DFT results

hexagonal ZrO was studied in HSE06, where its theoretical band gap equals 0.00 eV.
monoclinic CuAg2AsS4 (C2) was studied in HSE06, where its theoretical band gap equals 1.48 eV.
monoclinic V3Ga2Na3O12 (C2/c) was studied in r2SCAN+U, where its theoretical band gap equals 3.59 eV.
Within r2SCAN, CdGe2Te2Br2 (P-3m1) is found to have a theoretical band gap of 0.58 eV.